First-principles data

Calculations on a Fe-for-Si substitution in 4H-SiC (4H, Si(h) site, q = +2, 2 unpaired e⁻, no phonon–carrier scattering, defect density 1e20 cm⁻³, RTA at 300 K) with PBEsol (partly with r2SCAN force constants) + T-matrix and Boltzmann transport (remark: the same calculation in r2SCAN missed its lab check on dopants that give free carriers; the defect's scattering is probably a little low; leaves out scattering by the defect's spin or reorientation; from a small supercell, whose images affect the defect strongly; sensitive to a small gap between the defect's levels) yield a phonon frequency at 50% cumulative lattice thermal conductivity of 3.2 THz and a MFP below which phonons contribute 50% of the lattice thermal conductivity of 1200 nm.